{"compound": "UNa₄O₅", "space_group": "#87", "method": "r2SCAN meta-GGA", "atomic volume [Å³/atom]": 13.0}
{"compound": "Ag₃GeF₇", "space_group": "#8", "method": "r2SCAN meta-GGA", "highest phonon frequency ω_max [cm-1]": 634, "highest Γ-point LO phonon wavenumber [cm-1]": 634, "arithmetic mean of the phonon frequencies [cm-1]": 240, "θD (from mean phonon frequency) [K]": 461, "largest frequency gap in the phonon band structure [cm-1]": 75, "E_ZPE [meV per atom]": 44.7}